DFT results

crystal  space group  case  method  remark  formation energy E$_{f}$ [eV]
cadmium gallate (CdGa$_{2}$O$_{4}$)  P$\bar{4}$2m, no. 111  neutral vacancy on the Cd sublattice, supercell size: 28 atoms, reference: pure elements  hybrid DFT (HSE06)  doubtful: it includes the strain energy of another functional's geometry  5.90
BiLa$_{2}$O$_{5}$  C2, no. 5  neutral vacancy on the La sublattice (site 3 of 4), supercell size: 32 atoms, reference: pure elements  r2SCAN+D3(BJ)-ATM  doubtful: it includes the strain energy of another functional's geometry  12.26
Pb$_{6}$Se$_{5}$Te  C2/m, no. 12  neutral Se-on-Pb antisite defect (site 1 of 2), supercell size: 36 atoms, reference: pure elements  DFT (PBEsol)  doubtful  1.81
Se$_{2}$TeY$_{4}$  R$\bar{3}$m, no. 166  neutral vacancy on the Se sublattice, supercell size: 28 atoms, reference: pure elements  hybrid DFT (HSE06)  doubtful: it includes the strain energy of another functional's geometry  4.45
CaCu$_{2}$P$_{2}$  P4/nmm, no. 129  neutral vacancy on the Cu sublattice (4-fold site), supercell size: 30 atoms, reference: pure elements  DFT (r2SCAN)  -  0.94
Al$_{7}$As$_{5}$P$_{2}$  Cm, no. 8  neutral vacancy on the As sublattice (site 3 of 5), supercell size: 42 atoms, reference: pure elements  optPBE-vdW  doubtful: it includes the strain energy of another functional's geometry  3.70
AlAs$_{7}$In$_{7}$P  Pmm2, no. 25  neutral vacancy on the In sublattice (site 4 of 7), supercell size: 32 atoms, reference: pure elements  DFT (PBEsol)  -  3.50
Cd$_{4}$F$_{6}$O  P4$_{2}$/nmc, no. 137  neutral vacancy on the Cd sublattice, supercell size: 44 atoms, reference: pure elements  DFT (PBEsol)  -  6.22
Al4PAs3  Pm  neutral Al-on-P antisite, 32-atom cell, from the pure elements  DFT (PBEsol)  -  4.16
Ni12P5  P-1  neutral P vacancy (10-fold site), 34-atom cell, P-rich  SevenNet-0 (machine-learned potential)  -  2.46
AgAl$_{4}$Ti$_{3}$  P2/m, no. 10  neutral vacancy on the Ag sublattice, supercell size: 32 atoms, reference: pure elements  hybrid DFT (HSE06)  doubtful: it includes the strain energy of another functional's geometry  0.78
TiV$_{7}$  R$\bar{3}$m, no. 166  neutral vanadium-on-Ti antisite defect, 32-atom supercell, Ti-rich conditions  hybrid DFT (HSE06)  doubtful: it includes the strain energy of another functional's geometry  -0.44
Rh$_{2}$Ti$_{2}$Y  I4/mmm, no. 139  neutral H interstitial, supercell size: 25 atoms, reference: pure elements  PET-OMat-S (machine-learned potential)  -  0.02
In2AlSb3  Pmmn  neutral F interstitial, 24-atom cell, from the pure elements  DFT (LDA)  -  -3.39
IrMgO$_{4}$  P2$_{1}$/c, no. 14  neutral O self-interstitial, supercell size: 24 atoms, reference: pure elements  DFT (r2SCAN)  -  1.84
LaPd$_{12}$Y$_{3}$  P4/mmm, no. 123  neutral vacancy on the Pd sublattice (site 3 of 5), supercell size: 32 atoms, reference: pure elements  DFT (PBEsol)  -  1.79
MnAu14Ge  Amm2  neutral Au interstitial, 32-atom cell, from the pure elements  DFT (r2SCAN)  -  1.56
CrLuO$_{4}$  I4$_{1}$/amd, no. 141  neutral vacancy on the O sublattice, supercell size: 36 atoms, reference: pure elements  hybrid DFT (HSE06)  doubtful: it includes the strain energy of another functional's geometry  3.09
ordered WSe$_{1.5}$Te$_{0.5}$  P$\bar{6}$m2, no. 187  neutral Se self-interstitial, supercell size: 48 atoms, reference: pure elements  rVV10  doubtful: the cell, or its vacuum, may be too small for this result  1.66
MgAu6Zn5  C2/m  neutral N interstitial, 24-atom cell, from the pure elements  hybrid DFT (HSE06)  doubtful: it includes the strain energy of another functional's geometry  2.79
As$_{6}$BGaIn$_{4}$  P1, no. 1  neutral Ga-on-In antisite defect (site 4 of 4), supercell size: 36 atoms, reference: pure elements  hybrid DFT (HSE06)  doubtful: it includes the strain energy of another functional's geometry  -0.34
WMo3S2Se6  Pm  neutral Se-on-S antisite (next to 2 Mo and 1 W), 24-atom cell, from the pure elements  PET-OMAD-S (machine-learned potential)  doubtful: it includes the strain energy of another functional's geometry  0.39
Cl$_{2}$Cu$_{3}$H$_{6}$MgO$_{6}$  P$\bar{3}$m1, no. 164  neutral vacancy on the O sublattice, supercell size: 36 atoms, reference: pure elements  DFT (r2SCAN)  -  3.53
Hf$_{3}$N$_{8}$Ti$_{2}$Zr$_{3}$  Cm, no. 8  neutral vacancy on the N sublattice (next to 4 Hf, 1 Ti and 1 Zr), supercell size: 48 atoms, reference: pure elements  PET-MAD-S 1.6 (machine-learned potential)  -  3.27
ordered Hf$_{0.5}$Ti$_{1.5}$Ga  Pmc2$_{1}$, no. 26  neutral vacancy on the Ga sublattice (next to 1 Hf and 8 Ti), supercell size: 24 atoms, reference: pure elements  DFT (LDA)  doubtful: it includes the strain energy of another functional's geometry  3.14
CsIn$_{3}$  F222, no. 22  neutral vacancy on the Cs sublattice (16-fold site), 24-atom supercell, In-rich conditions  DFT (r2SCAN)  -  0.18
CaLa2SnO  P4/mmm  neutral Ca vacancy, 30-atom cell, from the pure elements  DFT (PBEsol)  -  0.38
FeMn$_{2}$Ni$_{7}$Pt$_{2}$  Cmmm, no. 65  neutral vacancy on the Ni sublattice (next to 4 Mn, 4 Ni and 4 Pt), supercell size: 24 atoms, reference: pure elements  PET-OMat-S (machine-learned potential)  -  1.58
AlGa$_{3}$In$_{2}$Sb$_{6}$  Pm, no. 6  neutral Al-on-Ga antisite defect (site 3 of 3), supercell size: 24 atoms, reference: pure elements  SCAN+rVV10  doubtful: it includes the strain energy of another functional's geometry  -0.12
glaserite-type Cs$_{3}$Mo$_{2}$NaO$_{8}$  -  neutral He interstitial, supercell size: 28 atoms, reference: pure elements  PET-OMAD-S+D3(BJ) (machine-learned potential)  -  0.51
Hf3ZrPd2  P4mm  neutral Zr-on-Hf antisite (next to 5 Hf, 4 Pd and 4 Zr), 24-atom cell, from the pure elements  DFT (PBEsol)  -  0.05
ScHfCu  I4mm  neutral Cu vacancy, 27-atom cell, from the pure elements  DFT (PBEsol)  -  1.05